DFT results

MACE-MPA-0 (machine-learned potential) predicts that Os substituting for Ru in CaRuO4 (space group I41/amd) (1 in 8) has a substitution energy E_sub of -0.5 eV.
r²SCAN+rVV10 predicts that a chromium dopant on a molybdenum site in Mo₂CaO₄ (space group Imma) (1 in 8) has a substitution energy E_sub of -1.6 eV.
rVV10 gives As substituting for Se (site 3 of 3) in Ga4Se3S (space group Pmc21) (1 in 12) a substitution energy E_sub of 1.4 eV.
DFT (PBEsol) predicts that a magnesium dopant on a thallium site in Pd₃Tl₂Se₄ (space group Fmmm) (1 in 8) has a substitution energy E_sub of 0.1 eV.
SevenNet-l3i5 (machine-learned potential) predicts that Sn substituting for Al (9-fold site) in La3NiAl5 (space group P31m) (1 in 15) has a substitution energy E_sub of -0.5 eV.
DFT (PBEsol) predicts that Nb substituting for Cu (site 1 of 2) in kesterite Cu2ZnSnSe4 (space group I-4) (1 in 10) has a substitution energy E_sub of 1.3 eV.
r²SCAN+SOC gives Al substituting for Ga in Ti6Ga2P (space group P-62m) (1 in 6) a substitution energy E_sub of 0.5 eV.
MACE-MPA-0+D3(BJ) (machine-learned potential) predicts that an indium dopant on a germanium site in Bi₂Ge₃O₉ (space group P6₃/m) (1 in 6) has a substitution energy E_sub of 2.1 eV.
HSE06 hybrid DFT predicts that an iron dopant on a cobalt site in GaCoMnTa (space group F-43m) (1 in 8) (remark: doubtful: it includes the strain energy of another functional's geometry) has a substitution energy E_sub of 1.3 eV.
TM gives a bismuth dopant on an antimony site (site 1 of 4) in Al₆NAsSb₄ (space group C2) (1 in 16) (remark: doubtful: it includes the strain energy of another functional's geometry) a substitution energy E_sub of 0.7 eV.
AM05 gives a boron dopant on an aluminum site in rhombohedral lanthanum aluminate (1 in 8) (remark: doubtful: it includes the strain energy of another functional's geometry) a substitution energy E_sub of 3.9 eV.
r2SCAN meta-GGA gives N substituting for C (site 2 of 5) in TiSi3TaC5 (space group P3m1) (1 in 20) a substitution energy E_sub of -1.4 eV.
SOGGA11 gives a vanadium dopant on a titanium site in TiHfN₂O (space group I4mm) (1 in 5) a substitution energy E_sub of 1.9 eV.
DFT (PBEsol) predicts that a lead dopant on a magnesium site (site 3 of 3) in Hf₃Mg₅ (space group P4/mmm) (1 in 20) (remark: doubtful) has a substitution energy E_sub of -0.3 eV.
HSE06+D3(BJ) predicts that a niobium dopant on a hafnium site (site 1 of 2) in Ti₂Hf₂S₅Se₃ (space group P3m1) (1 in 8) (remark: doubtful: it includes the strain energy of another functional's geometry) has a substitution energy E_sub of 2.1 eV.
SevenNet-0 (machine-learned potential) predicts that a copper dopant on a chromium site in RhCrAs (space group P31m) (1 in 9) (remark: not the ground state) has a substitution energy E_sub of 0.2 eV.
LAK predicts that a sodium dopant on a calcium site in 6R-calcium disilicide (1 in 8) (remark: doubtful: it includes the strain energy of another functional's geometry) has a substitution energy E_sub of 0.9 eV.
BEEF-vdW predicts that a hafnium dopant on a scandium site in ScY₄As₅ (space group I4/m) (1 in 4) (remark: doubtful: it includes the strain energy of another functional's geometry) has a substitution energy E_sub of 0.6 eV.
DFT (PBEsol) gives a zirconium dopant on a hafnium site in Al₂Pt₄HfSc (space group P-6m2) (1 in 4) a substitution energy E_sub of 0.0 eV.
SevenNet-l3i5 (machine-learned potential) predicts that a strontium dopant on a lanthanum site in ZnLa₂BaS₅ (space group I4/mcm) (1 in 8) has a substitution energy E_sub of 1.0 eV.
HSE06 hybrid DFT gives Sb substituting for Zn in Cu2ZnSiSe4 (space group Pmn21) (1 in 4) (remark: doubtful: it includes the strain energy of another functional's geometry) a substitution energy E_sub of 2.9 eV.
HSE06 hybrid DFT gives a rhodium dopant on a zinc site in ZnTe (zinc telluride) (1 in 16) (remark: doubtful: it includes the strain energy of another functional's geometry) a substitution energy E_sub of 1.6 eV.
r2SCAN meta-GGA gives a bismuth dopant on a tin site (site 4 of 6) in Sn₃InCuAu (space group P3m1) (1 in 18) a substitution energy E_sub of 0.2 eV.
r²SCAN+rVV10 gives a bromine dopant on a boron site in Cr23C6-type Al₃Co₂₀B₆ (1 in 6) a substitution energy E_sub of 4.6 eV.
r2SCAN meta-GGA predicts that a palladium dopant on a platinum site in PtIr₂ (space group P-3m1) (1 in 9) has a substitution energy E_sub of 0.0 eV.
rev-vdW-DF2 gives Bi substituting for Hg in stannite Cu2HgSiTe4 (space group I-42m) (1 in 5) (remark: doubtful: it includes the strain energy of another functional's geometry) a substitution energy E_sub of 0.9 eV.
r2SCAN meta-GGA predicts that a bismuth dopant on a tungsten site in CrWO₄ (space group Cmmm) (1 in 4) (remark: not the ground state; doubtful: the cells may differ in a second way, such as a distortion that only some of them made, so their differences needn't come from the stated change) has a substitution energy E_sub of 3.3 eV.
r²SCAN+SOC gives a cadmium dopant on a gallium site (site 2 of 3) in Ga₄Au₃Ba₂Ge (space group C222) (1 in 12) (remark: doubtful: it includes the strain energy of another functional's geometry) a substitution energy E_sub of 0.3 eV.
r²SCAN+rVV10 predicts that a fluorine dopant on an oxygen site (next to 2 Te) in Rb₂TeO₄ (rubidium tellurate) (space group I4/mmm) (1 in 20) has a substitution energy E_sub of -0.8 eV.
SG4 predicts that a zirconium dopant on a calcium site (18-fold site) in Sn₂Au₉Ca₃ (space group C2/m) (1 in 6) (remark: doubtful: it includes the strain energy of another functional's geometry) has a substitution energy E_sub of 0.6 eV.
HSE06 hybrid DFT predicts that a tin dopant on a gallium site in Al₂GaSc₂N₅ (space group R-3m) (1 in 4) has a substitution energy E_sub of 2.6 eV.
DFT (PBEsol) gives a niobium dopant on a molybdenum site in MoCs₃O₃F₃ (space group R3) (1 in 4) a substitution energy E_sub of 0.3 eV.